Simulation summary

initially clean Mo(110) with 1.2 S atoms added per nm², recoil ejection of Mo from the surface, surface-normal outward recoil, E_r = 7.748 eV, Mo with 10 Mo-Mo / 1 Mo-S bonds to the surface, 1.66 Å below the topmost atom, lateral cell 0.84 nm², 0 K, one trajectory
functional: r2SCAN molecular dynamics
atomic-sphere magnetic moment of the Mo at t = 146.1 fs: 4.45 μ_B
atomic-sphere magnetic moment of the Mo at t = 192.81 fs: 4.52 μ_B
atomic-sphere magnetic moment of the Mo at t = 252.26 fs: 4.55 μ_B